compound	space group	case	theory	remark	formation enthalpy [eV]
Fe3CoB2	Fmm2	neutral Fe vacancy (next to 4 B, 3 Co and 8 Fe), in-plane biaxial strain of +1.6%, (010)-oriented ({110} in the tetragonal setting), supercell size 24 atoms, elemental reference states	MACE-MPA-0 (machine-learned potential)	-	2.00
Si5C3Ge2	C2	neutral C vacancy (site 1 of 2), supercell size: 30 atoms, reference: pure elements	SevenNet-l3i5 (machine-learned potential)	-	0.50
Cd4S3Se	P3m1	neutral Se-on-S antisite (site 1 of 3), 32-atom cell, from the pure elements	PBE+D3	doubtful: it includes the strain energy of another functional's geometry	0.20
SnSiO4	Cmmm	neutral O vacancy (next to 1 Si and 2 Sn), in-plane biaxial strain of +1.5%, (001)-oriented ({001} in the tetragonal setting), supercell size 24 atoms, elemental reference states	GGA-PBEsol	-	3.67
GeSi2N4	Cc	neutral antisite Si on the Ge sublattice, supercell size: 28 atoms, reference: pure elements	SCAN	doubtful: it includes the strain energy of another functional's geometry	-2.66
willemite-II Si3N4	-	neutral Si vacancy, in the silicon-rich limit, using a cell of 28 atoms	PBE+D3(BJ)	doubtful: it includes the strain energy of another functional's geometry	10.52
Ge3Si3N8	Pm	neutral Si vacancy (site 1 of 3), 28-atom cell, from the pure elements	SevenNet-0 (machine-learned potential)	-	10.86
RuIr	P4/mmm	neutral Ir vacancy, in the iridium-rich limit, using a cell of 32 atoms	MACE-MPA-0 (machine-learned potential)	-	2.77
InAs	Imm2	neutral antisite In on the As sublattice, As-rich chemical potentials, 32 atoms per supercell, biaxial ε_∥ = +2.25% in (110)	r2SCAN+rVV10	doubtful	2.60
Ag3Zn3Ge2	Pmm2	neutral Zn vacancy (site 2 of 2), 32-atom cell, from the pure elements	r²SCAN	doubtful: it includes the strain energy of another functional's geometry	0.02
ScTaC2	P63/mmc	neutral C vacancy, supercell size: 32 atoms, reference: pure elements	PET-OMAD-S (machine-learned potential)	-	-0.03
Sn3GeSi2N8	Pm	neutral antisite Sn on the Si sublattice (site 2 of 2), supercell size: 28 atoms, reference: pure elements	RPBE	doubtful: it includes the strain energy of another functional's geometry	3.70